{"formula": "barium ditelluride", "sg": "#140", "xc": "HSE06", "calculated direct band gap [eV]": 1.95}
{"formula": "zinc tin chloride (ZnSn2Cl6)", "sg": "#13", "xc": "HSE06", "calculated direct band gap [eV]": 4.17}
{"formula": "potassium niobium sulfide (K3NbS4)", "sg": "#217", "xc": "HSE06", "calculated direct band gap [eV]": 3.12}
{"formula": "SiH3I", "sg": "#14", "xc": "HSE06", "calculated direct band gap [eV]": 5.27}
{"formula": "Sn3ICl5", "sg": "#38", "xc": "HSE06", "calculated direct band gap [eV]": 3.08, "bandgap calculated with spin–orbit coupling (SOC) [eV]": 2.93}
{"formula": "cesium silver copper selenide (CsAgCu2Se2)", "sg": "#12", "xc": "PBE", "calculated direct band gap [eV]": 1.83}
{"formula": "potassium strontium antimonide (KSrSb)", "sg": "#62", "xc": "HSE06", "calculated direct band gap [eV]": 2.05}
{"formula": "strontium lutetium copper sulfide (SrLuCuS3)", "sg": "#63", "xc": "PBE", "calculated direct band gap [eV]": 1.49}